Calculated properties

crystal & symmetry & system & method & energy of formation [eV] \\
\hline
In₂GaN₃ & Pm, monoclinic & neutral point defect V(N) (site 4 of 6), 24-atom supercell, referenced to the pure elements & PET-OMAD-S+D3(BJ) (machine-learned potential) & 1.77 \\